First-principles data

| crystal | space group | case | method | remark | result |
|---|---|---|---|---|---|
| SnPbO₂ | P4/nmm | 2D form, 3-layer | HSE06@PBE | - | computed band gap 1.60 eV |
| Sb4S3Te3 | - | Pb substituting for Sb (site 2 of 2) in a sheet, 1 in 8 | PBE | doubtful | work function 5.45 eV |